{"formula": "ReBe₁₆Sn₁₅As₃₂(110) surface", "sg": "P4̄, No. 81", "xc": "DFT (r2SCAN)", "surface energy [J/m²]": 0.8}
{"formula": "Ti3Zn3O", "sg": "Fd-3m", "case": "(111) surface", "xc": "r2SCAN+rVV10", "surface energy [J/m²]": 2.0}
{"formula": "MgGa₂SnAs₄(103) surface", "sg": "I4̄2m, No. 121", "xc": "DFT (r2SCAN)", "surface energy [J/m²]": 0.7}
{"formula": "Sc₅Ge₂(201̄) surface", "sg": "C2/c, No. 15", "xc": "DFT (r2SCAN)", "surface energy [J/m²]": 1.3}
{"formula": "Nd₄TiSn₃O₁₄(101̄1) surface", "sg": "R3̄m, No. 166", "xc": "DFT (r2SCAN)", "remark": "may be polar", "surface energy [J/m²]": 1.3}
{"formula": "Tb₂Ir₂Ga(001) surface", "sg": "C2/c, No. 15", "xc": "DFT (r2SCAN)", "surface energy [J/m²]": 1.5}
{"formula": "ScCuIn₂(112) surface", "sg": "Cmcm, No. 63", "xc": "r2SCAN+rVV10", "surface energy [J/m²]": 1.2}
{"formula": "K₈NaAg₇Bi₈Cl₄₀(512̄) surface", "sg": "C2, No. 5", "xc": "DFT (r2SCAN)", "surface energy [J/m²]": 0.1}
{"formula": "Nb₅Ga₂Sb(110) surface", "sg": "I4/mcm, No. 140", "xc": "DFT (r2SCAN)", "surface energy [J/m²]": 2.2}
{"formula": "W₆Mo(213̄0) surface", "sg": "R3̄, No. 148", "xc": "DFT (r2SCAN)", "surface energy [J/m²]": 3.6}
{"formula": "Mn₄Co₁₁Ge₅(110) surface", "sg": "I4/m, No. 87", "xc": "DFT (r2SCAN)", "surface energy [J/m²]": 2.2}
{"formula": "Ag₈Cd₃AuGe₄Te₁₂Se₄(001) surface", "sg": "Cm, No. 8", "xc": "r2SCAN+rVV10", "surface energy [J/m²]": 0.4}